Simulation summary

Zr2AlSb3 (P-4m2) | r²SCAN | centroid of the occupied Sb 5p PDOS (E$_F$ = 0) -2.85 eV
BaIn2Bi (P4/mmm) | r2SCAN+rVV10 | centroid of the occupied Bi 6s PDOS (E$_F$ = 0) -10.61 eV | occupation n_6p per Bi atom 3.7 | centroid of the occupied Bi 6p PDOS (E$_F$ = 0) -2.03 eV
HfVTe$_4$ (P2/m) | r2SCAN+rVV10 | centroid of the occupied Te 5p PDOS (E$_F$ = 0) -2.59 eV
Sn$_2$AsSe (R$\bar{3}$m) | r2SCAN+rVV10 | centroid of the occupied As 4p PDOS (E$_F$ = 0) -3.22 eV | occupation n_4p per Se atom 4.4 | centroid of the occupied Se 4p PDOS (E$_F$ = 0) -3.44 eV
La4AsP3 (Cmmm) | r2SCAN+rVV10 | centroid of the occupied As 4p PDOS (E$_F$ = 0) -1.46 eV | occupation n_3p per P atom 4.0 | centroid of the occupied P 3p PDOS (E$_F$ = 0) -1.53 eV
EuPd2Sb2 (P4/nmm) | r²SCAN | centroid of the occupied Sb 5s PDOS (E$_F$ = 0) -9.73 eV | occupation n_5p per Sb atom 3.4 | centroid of the occupied Sb 5p PDOS (E$_F$ = 0) -3.46 eV
Y6SiP2Se3 (C2/m) | r²SCAN | centroid of the occupied Se 4p PDOS (E$_F$ = 0) -4.61 eV
CuSnSbS$_4$ (Imma) | r²SCAN | centroid of the occupied Sb 5s PDOS (E$_F$ = 0) -8.23 eV | occupation n_5p per Sb atom 2.3 | occupation n_3p per S atom 4.7 | centroid of the occupied S 3p PDOS (E$_F$ = 0) -3.68 eV
La$_3$As$_2$Se (P$\bar{3}$m1) | r2SCAN+rVV10 | centroid of the occupied As 4p PDOS (E$_F$ = 0) -2.45 eV | occupation n_4p per Se atom 4.5 | centroid of the occupied Se 4p PDOS (E$_F$ = 0) -4.21 eV
BaAg$_2$AlTe$_4$ (I$\bar{4}$2m) | r2SCAN+rVV10 | centroid of the occupied Te 5s PDOS (E$_F$ = 0) -10.87 eV | occupation n_5p per Te atom 4.7 | centroid of the occupied Te 5p PDOS (E$_F$ = 0) -2.27 eV
RaCoAm$_2$S$_5$ (I4/mcm) | r²SCAN | centroid of the occupied S 3p PDOS (E$_F$ = 0) -2.75 eV
AgIn$_2$S$_4$ (Fd$\bar{3}$m) | r²SCAN | centroid of the occupied S 3p PDOS (E$_F$ = 0) -2.24 eV
ordered Sn$_2$Se$_{0.5}$S$_{2.5}$ (C2/m) | r2SCAN+rVV10 | centroid of the occupied S 3p PDOS (E$_F$ = 0) -3.41 eV
Rb$_2$SnI$_5$ (Cm) | r2SCAN+rVV10 | centroid of the occupied I 5p PDOS (E$_F$ = 0) -2.31 eV
Ag$_2$AuSiS$_4$ (I$\bar{4}$2m) | r²SCAN | centroid of the occupied S 3p PDOS (E$_F$ = 0) -3.51 eV
Y7SbAs5 (Cmcm) | r2SCAN+rVV10 | centroid of the occupied As 4s PDOS (E$_F$ = 0) -11.01 eV | occupation n_4p per As atom 3.9 | centroid of the occupied As 4p PDOS (E$_F$ = 0) -2.95 eV
Y$_3$In$_3$HfTe$_8$ (R$\bar{3}$m) | r2SCAN+rVV10 | centroid of the occupied Te 5s PDOS (E$_F$ = 0) -11.72 eV | occupation n_5p per Te atom 4.5 | centroid of the occupied Te 5p PDOS (E$_F$ = 0) -3.28 eV
UHg2Cl5 (I4/mmm) | r2SCAN+rVV10 | centroid of the occupied Cl 3p PDOS (E$_F$ = 0) -3.55 eV
PdSb3Se6 (P21/m) | r2SCAN+rVV10 | centroid of the occupied Se 4p PDOS (E$_F$ = 0) -3.35 eV
Pd$_4$TlSb$_2$As (Imm2) | r²SCAN | centroid of the occupied As 4p PDOS (E$_F$ = 0) -3.92 eV
YTiAs$_2$ (R$\bar{3}$m) | r²SCAN | centroid of the occupied As 4p PDOS (E$_F$ = 0) -3.33 eV
Sn$_4$SbTe$_2$S (P2/m) | r2SCAN+rVV10 | centroid of the occupied S 3p PDOS (E$_F$ = 0) -3.40 eV
rock-salt LaSb (Fm-3m) | r2SCAN+rVV10 | centroid of the occupied Sb 5p PDOS (E$_F$ = 0) -1.62 eV
EuAuAs (P6$_3$/mmc) | r²SCAN | centroid of the occupied As 4s PDOS (E$_F$ = 0) -11.76 eV | occupation n_4p per As atom 3.9 | centroid of the occupied As 4p PDOS (E$_F$ = 0) -3.61 eV
U$_3$Sb$_4$ (I$\bar{4}$3d) | r2SCAN+rVV10 | centroid of the occupied Sb 5p PDOS (E$_F$ = 0) -2.43 eV
BaHfZnAs$_3$ (P2$_1$/m) | r2SCAN+rVV10 | centroid of the occupied As 4s PDOS (E$_F$ = 0) -10.18 eV | occupation n_4p per As atom 4.2 | centroid of the occupied As 4p PDOS (E$_F$ = 0) -2.02 eV
La$_6$SbAs$_3$Te$_2$ (C2/m) | r2SCAN+rVV10 | centroid of the occupied Te 5s PDOS (E$_F$ = 0) -11.89 eV | occupation n_5p per Te atom 4.4 | centroid of the occupied Te 5p PDOS (E$_F$ = 0) -3.62 eV
BaLa$_2$Sb$_2$ (P4/mbm) | r2SCAN+rVV10 | centroid of the occupied Sb 5s PDOS (E$_F$ = 0) -9.09 eV | occupation n_5p per Sb atom 3.9 | centroid of the occupied Sb 5p PDOS (E$_F$ = 0) -2.35 eV
Y$_4$C$_2$TeS (P$\bar{6}$m2) | r²SCAN | centroid of the occupied Te 5p PDOS (E$_F$ = 0) -3.01 eV | occupation n_3p per S atom 4.8 | centroid of the occupied S 3p PDOS (E$_F$ = 0) -4.04 eV
In$_2$RhS$_4$ (Imma) | r²SCAN | centroid of the occupied S 3p PDOS (E$_F$ = 0) -4.25 eV
YCo$_2$As$_2$ (P4/nmm) | r²SCAN | centroid of the occupied As 4p PDOS (E$_F$ = 0) -4.54 eV
CuAs$_2$Se (P3m1) | r2SCAN+rVV10 | centroid of the occupied Se 4p PDOS (E$_F$ = 0) -3.03 eV